Simulation summary

Calculations on the (110) surface of NaAgO in F-43m (7.9 Å film) with MACE-MPA-0 (machine-learned potential) yield an E_surf of 0.2 J m⁻². With r²SCAN, we obtain for the (111) facet of aluminum (Al) (13.8 Å slab) an E_surf of 0.9 J m⁻². Experiment gives Al (fcc, Fm-3m) a mean surface energy of 1.1 J/m². With PBEsol, we obtain for the (110) facet of Fe2CoNi in No. 47 (6.2 Å slab) (remark: doubtful: it includes the strain energy of another functional's geometry) an E_surf of 2.7 J m⁻². With PET-OMat-S (machine-learned potential), we obtain for the (111) facet of niobium (Nb) (3.8 Å slab) an E_surf of 2.3 J m⁻². Experiment gives Nb (Im-3m) a mean surface energy of 2.21 J/m² (at melting point, in vacuum, zero creep). With PBEsol, we obtain for the (100) facet of CsRbO2 in No. 44 (10.5 Å slab) an E_surf of 0.4 J m⁻². Calculations on the (110) facet of CsCl-type TiFe (12.4 Å slab) with EAM (force field) yield an E_surf of 1.8 J m⁻². With SevenNet-0 (machine-learned potential), we obtain for the (010) facet of HZO (HfZrO4) in No. 7 (5.0 Å slab) an E_surf of 1.3 J m⁻². With PET-OMat-S (machine-learned potential), we obtain for the (11-20) facet of CdHgSSe in No. 160 (6.4 Å slab) an E_surf of 0.2 J m⁻².